[r²SCAN] cubic GaY₃O (Pm3̄m): 400–700 nm absorption cross section per volume of a sphere in water in the small-particle limit = 19 μm²/μm³, 700–1350 nm absorption cross section per volume of a sphere in water in the small-particle limit = 4.0 μm²/μm³
[r²SCAN] tetragonal AlNi₄La₂Ge₃ (P4̄m2): 400–700 nm absorption cross section per volume of a sphere in water in the small-particle limit = 20 μm²/μm³, 700–1350 nm absorption cross section per volume of a sphere in water in the small-particle limit = 7.7 μm²/μm³
[r2SCAN+rVV10] rhombohedral La₈P₃Se₄F (R3̄m): 400–700 nm absorption cross section per volume of a sphere in water in the small-particle limit = 13 μm²/μm³, 700–1350 nm absorption cross section per volume of a sphere in water in the small-particle limit = 27 μm²/μm³
[r²SCAN] Pd3Cu2Sn (Cmmm): 400–700 nm absorption cross section per volume of a sphere in water in the small-particle limit = 23 μm²/μm³, 700–1350 nm absorption cross section per volume of a sphere in water in the small-particle limit = 5.2 μm²/μm³
[r²SCAN] rhombohedral PdIr₂RuLa₆ (R3): 400–700 nm absorption cross section per volume of a sphere in water in the small-particle limit = 14 μm²/μm³, 700–1350 nm absorption cross section per volume of a sphere in water in the small-particle limit = 5.8 μm²/μm³
[r²SCAN] Y2Au4Al (R-3m): 400–700 nm absorption cross section per volume of a sphere in water in the small-particle limit = 22 μm²/μm³, 700–1350 nm absorption cross section per volume of a sphere in water in the small-particle limit = 5.9 μm²/μm³
[r²SCAN] orthorhombic Au₇Ag₂Pd₂ (Immm): 400–700 nm absorption cross section per volume of a sphere in water in the small-particle limit = 22 μm²/μm³, 700–1350 nm absorption cross section per volume of a sphere in water in the small-particle limit = 5.7 μm²/μm³
[r²SCAN] NiAuSn6 (R-3): 400–700 nm absorption cross section per volume of a sphere in water in the small-particle limit = 7.7 μm²/μm³, 700–1350 nm absorption cross section per volume of a sphere in water in the small-particle limit = 1.7 μm²/μm³
[r²SCAN] Fe6RhIr (P4/mmm): 400–700 nm absorption cross section per volume of a sphere in water in the small-particle limit = 13 μm²/μm³, 700–1350 nm absorption cross section per volume of a sphere in water in the small-particle limit = 5.1 μm²/μm³
[r²SCAN] LiSr2Pt2Al (Ibam): 400–700 nm absorption cross section per volume of a sphere in water in the small-particle limit = 27 μm²/μm³, 700–1350 nm absorption cross section per volume of a sphere in water in the small-particle limit = 5.1 μm²/μm³
[r²SCAN] tetragonal Sn₂Au (I4/mcm): 400–700 nm absorption cross section per volume of a sphere in water in the small-particle limit = 7.1 μm²/μm³, 700–1350 nm absorption cross section per volume of a sphere in water in the small-particle limit = 2.3 μm²/μm³
[r²SCAN] TiTaIn2 (P4/mmm): 400–700 nm absorption cross section per volume of a sphere in water in the small-particle limit = 14 μm²/μm³, 700–1350 nm absorption cross section per volume of a sphere in water in the small-particle limit = 6.1 μm²/μm³
[r²SCAN] Y2Ru2Si2C (C2/m): 400–700 nm absorption cross section per volume of a sphere in water in the small-particle limit = 14 μm²/μm³, 700–1350 nm absorption cross section per volume of a sphere in water in the small-particle limit = 5.8 μm²/μm³
[r²SCAN] tetragonal AlIn₄Hf₅ (P4/mmm): 400–700 nm absorption cross section per volume of a sphere in water in the small-particle limit = 14 μm²/μm³, 700–1350 nm absorption cross section per volume of a sphere in water in the small-particle limit = 6.9 μm²/μm³
[r²SCAN] Ti3CS3 (P21/m): 400–700 nm absorption cross section per volume of a sphere in water in the small-particle limit = 15 μm²/μm³, 700–1350 nm absorption cross section per volume of a sphere in water in the small-particle limit = 6.0 μm²/μm³
[r²SCAN] tetragonal Ag₆GeO₈S (I4₁/amd): 400–700 nm absorption cross section per volume of a sphere in water in the small-particle limit = 6.7 μm²/μm³, 700–1350 nm absorption cross section per volume of a sphere in water in the small-particle limit = 1.4 μm²/μm³
[r²SCAN] hexagonal Pr₅Ge₃C (P6₃/mcm): 400–700 nm absorption cross section per volume of a sphere in water in the small-particle limit = 15 μm²/μm³, 700–1350 nm absorption cross section per volume of a sphere in water in the small-particle limit = 6.4 μm²/μm³
[r²SCAN] monoclinic Ga₆NiMg₂ (C2/m): 400–700 nm absorption cross section per volume of a sphere in water in the small-particle limit = 8.8 μm²/μm³, 700–1350 nm absorption cross section per volume of a sphere in water in the small-particle limit = 2.6 μm²/μm³
[r2SCAN+rVV10] tetragonal Sr₄AsP₂ (I4̄2d): 400–700 nm absorption cross section per volume of a sphere in water in the small-particle limit = 3.2 μm²/μm³, 700–1350 nm absorption cross section per volume of a sphere in water in the small-particle limit = 13 μm²/μm³
[r²SCAN] monoclinic Rh₂Zr₃Si₄ (C2/m): 400–700 nm absorption cross section per volume of a sphere in water in the small-particle limit = 15 μm²/μm³, 700–1350 nm absorption cross section per volume of a sphere in water in the small-particle limit = 4.9 μm²/μm³
[r²SCAN] CaNi4P2 (P42/mnm): 400–700 nm absorption cross section per volume of a sphere in water in the small-particle limit = 23 μm²/μm³, 700–1350 nm absorption cross section per volume of a sphere in water in the small-particle limit = 5.9 μm²/μm³
[r²SCAN] hexagonal CuPdLa₂Si₂ (P6̄m2): 400–700 nm absorption cross section per volume of a sphere in water in the small-particle limit = 21 μm²/μm³, 700–1350 nm absorption cross section per volume of a sphere in water in the small-particle limit = 5.8 μm²/μm³
[r²SCAN] Heusler AlZnCu₂: 400–700 nm absorption cross section per volume of a sphere in water in the small-particle limit = 11 μm²/μm³, 700–1350 nm absorption cross section per volume of a sphere in water in the small-particle limit = 7.5 μm²/μm³
[r²SCAN] hexagonal NbZr₅ (P6̄2m): 400–700 nm absorption cross section per volume of a sphere in water in the small-particle limit = 12 μm²/μm³, 700–1350 nm absorption cross section per volume of a sphere in water in the small-particle limit = 3.5 μm²/μm³